First-principles data

We ran diffusion Monte Carlo on cohesion (with LDA's fixed nodes, against r2SCAN+rVV10) on trigonal Mg2BaP2 (P-3m1, no. 164) and found that its ΔE_coh (DMC − DFT) is -0.24 eV atom⁻¹.